Simulation summary

RbAsSe₃ (P2₁) by r2SCAN with spin–orbit coupling -> valence-band spin-splitting energy 99 meV, conduction band spin-splitting energy 53 meV
LiAmO2 (Pnma) by DFT (r2SCAN) -> first-neighbor distance r(Li–O) 1.89 Å, first-neighbor distance r(Am–O) 2.29 Å